When Ca-site Y (Y_Ca) in calcium copper oxide Ca₂Cu₃O₅ (space group #65) (1-in-8 replacement) is calculated with r2SCAN+D3(BJ), the ΔE_sub is -2.08 eV.

We ran r²SCAN on N-site O (O_N) (site 3 of 3) in titanium chromium nitride Ti₄CrN₅ (space group #166) (O doping level: 20%) and found that its lattice parameter along the a axis is 2.995 Å, its length of lattice vector c is 36.53 Å, its doped-site bond distance d_avg, averaged over the 6 nearest neighbours is 2.203 Å and its atomic volume change ΔΩ/Ω0 is 0.989 %.